Cs2NaGaAs2 [Ibam] / r2SCAN+rVV10 / magnetic moment: 0.00 μB/atom
tetragonal AgHg2AsBr2 [#122] / DFT (r2SCAN) / magnetic moment: 0.00 μB/atom
tetragonal PaNS [#129] / r2SCAN+D4 / magnetic moment: 0.00 μB/atom
TaSbAs [C2/m] / DFT (r2SCAN) / magnetic moment: 0.00 μB/atom